Computed values

crystal & symmetry & method & Hill-averaged shear modulus GH [GPa] & Hill Young's modulus EH [GPa] & elastic stiffness c11 [GPa] & elastic stiffness c12 [GPa] & elastic stiffness c13 [GPa] \\
\hline
Sr₄CaO₅ & I4/m & PBEsol+D3 & 70.49 & 173.5 & 215.0 & 58.91 & 48.73 \\